First-principles data

crystal & space group & method & remark & energy relative to the composition-weighted average of BaO and CaO in their Fm-3m forms [meV/atom] \\
\hline
Ca$_3$BaO$_4$ & #221 & r²SCAN & doubtful: two programs disagree under PBEsol & 178.8 \\
CaBaO2 & #123 & rigid-ion Morse (force field) & doubtful: the cell and its end members may not have kept one structure & 187.1 \\
Ba3CaO4 & Pm-3m & PBEsol & doubtful: two programs disagree under PBEsol & 128.8 \\